Computed values

Formula & Symmetry & Method & Result & expt. \\
\hline
YSGG (Y3Sc2Ga3O12) & - & an independent-particle absorption spectrum (r²SCAN, shifted to HSE06's gap) & threshold energy hν for an absorption coefficient of 1 per micron 5.53 eV; static birefringence Δn (IPA) 0.000; variation of the optical absorption onset with polarisation 0.00 eV; long-wavelength refractive index (IPA) 1.90; electronic contribution to the relative permittivity at the independent-particle level 3.63; linear absorption coefficient at a wavelength of 589 nm 0.00 per μm & refractive index 1.93 (garnet, at 1060 nm) \\
Mg2SeS & R-3m & r²SCAN+rVV10 & shear modulus of elasticity 53 GPa; Young modulus 128 GPa & - \\
Ti6C5 & P-3m1 & DFT-PBEsol & net magnetic moment μ 0.00 μ_B/atom & - \\
alpha-BeSO4 & - & r²SCAN+rVV10 & net magnetic moment μ 0.00 μ_B/atom & - \\
Sr6Y2Al4O15 & C2 & DFT-HSE06 & computed smallest direct gap 5.82 eV; bandgap calculated with spin–orbit coupling (SOC) 5.73 eV; D_calc 4.50 g/cm3; energy above the convex hull of competing phases -4 meV/atom & - \\
SrMg5In2 & Immm & DFT-r2SCAN & D_calc 3.42 g/cm3; energy above the convex hull of competing phases 18 meV/atom; cohesion energy 2.11 eV per atom; N(E_F) 0.35 per eV per atom & - \\
Y2Ir2O7 & Fd-3m & DFT-r2SCAN & noncollinear stabilization energy relative to the most stable collinear configuration 0.0 meV per magnetic atom; non-collinear energy gain ΔE at fixed cell and atomic positions 0.0 meV per magnetic atom; noncoplanar stabilization energy relative to the most stable coplanar or collinear spin configuration 0.0 meV per magnetic atom; stabilization energy of the most stable spin configuration found, collinear or not, relative to the trial's own configuration 0.0 meV per magnetic atom; resultant moment per magnetic site with spin orientations relaxed 1.00 μB; net magnetization after relaxing the spin orientations 0.18 T & - \\
Tl2MnSnSe4 & I-42m & r²SCAN+rVV10, with PBEsol+U's ε∞ & wavenumber of the highest vibrational mode at the Brillouin zone center with TO–LO splitting 253 cm^-1; largest principal refractive index 3.22 & - \\